Simulation summary

Calculations on orthorhombic GeSiSn2 [Pmm2] (-0.75% biaxial strain in the (001) plane) with DFT-PBEsol yield a density of states within about 0.2 eV of the Fermi energy of 0.069 states/eV per atom, an elastic strain energy of 0.904 meV per atom and an average in-plane normal stress (+ tensile, − compressive) of -0.703 GPa. Calculations on tetragonal Al2Hf2Ni3Pd [P-4m2] with DFT-r2SCAN yield a density of states within about 0.2 eV of the Fermi energy of 0.641 states/eV per atom. Calculations on trigonal Ga4NP2Sb [P3m1] with TM yield a density of states within about 0.2 eV of the Fermi energy of 0.116 states/eV per atom. With rMS-RPBEl, we obtain for Mg3Ca [Pm-3m] (on the lattice of Mg3Y) a density of states within about 0.2 eV of the Fermi energy of 0.586 states/eV per atom. Calculations on cubic RuTiV2 [F-43m] (at 9 GPa) with LAK yield a density of states within about 0.2 eV of the Fermi energy of 1.169 states/eV per atom and an average v_F of 3.614 10⁵ m/s. Calculations on hexagonal gallium(II) sulfide (GaS) [P63/mmc] (started as NiAs type) with TASK yield a density of states within about 0.2 eV of the Fermi energy of 0.251 states/eV per atom and an average v_F of 9.225 10⁵ m/s. With DFT-r2SCAN, we obtain for orthorhombic Nb2P4TaW [Fmm2] a density of states within about 0.2 eV of the Fermi energy of 0.305 states/eV per atom. With WC, we obtain for orthorhombic Ni3S [Cmcm] (+1.5% biaxial strain in the (001) plane) a density of states within about 0.2 eV of the Fermi energy of 1.010 states/eV per atom. Calculations on PMCA CZTS with rVV10 yield a density of states within about 0.2 eV of the Fermi energy of 0.118 states/eV per atom. With DFT (LDA), we obtain for trigonal In2Ni2Sb [P-3m1] (on the lattice of Au2In2Sb) a density of states within about 0.2 eV of the Fermi energy of 0.617 states/eV per atom. Calculations on hexagonal Co2NiSn2 [P-6m2] with PBEsol+SOC (remark: not the ground state) yield a density of states within about 0.2 eV of the Fermi energy of 0.847 states/eV per atom, a maximum local spin moment of 1.052 Bohr magnetons and a magnitude of the largest atomic orbital magnetic moment of 0.054 Bohr magnetons. With OFR2, we obtain for tetragonal NbSbZr [I4/mmm] a density of states within about 0.2 eV of the Fermi energy of 0.556 states/eV per atom. With DFT-r2SCAN, we obtain for Sb2O2Te [I4/mmm] a density of states within about 0.2 eV of the Fermi energy of 0.075 states/eV per atom. Calculations on tetragonal Cu4NiRh2 [I4/mmm] with DFT-PBEsol yield a density of states within about 0.2 eV of the Fermi energy of 1.138 states/eV per atom, a spin polarisation of the electronic states near the Fermi level of -14.69 % and a maximum local spin moment of 0.292 Bohr magnetons. With WC, we obtain for orthorhombic AgCaLaPd [Amm2] a density of states within about 0.2 eV of the Fermi energy of 0.713 states/eV per atom and an average v_F of 3.962 10⁵ m/s. Calculations on trigonal Ag2LaPb2Sr [P-3m1] with DFT-r2SCAN yield a density of states within about 0.2 eV of the Fermi energy of 0.474 states/eV per atom.